- PbNi$_2$SnO$_6$ in R3, no. 146, ion: O, by: vacancy, directions: 3: r2SCAN+U (on a learned potential's structures, which DFT didn't relax again where its forces were small, with any size correction from that potential's own relaxations) (remark: here with no correction for the supercell's size) 3D O vacancy migration barrier 1.08 eV